Computed values

The (010) surface plane of Fe4ZnGa (space group C2/m) (4.0 Å film) was studied in PET-OMat-S (machine-learned potential), where its surface energy γ equals 1.9 J m-2.

Fe6InGaB (space group P-6) was studied in r2SCAN, where its theoretical band gap equals 0.0 eV.